First-principles data

Q: What does revPBE0 give for Al3 Co3 Li3 Nb2 V1 (Imm2, no. 44)?
A: The calculated band gap is 1.5 eV.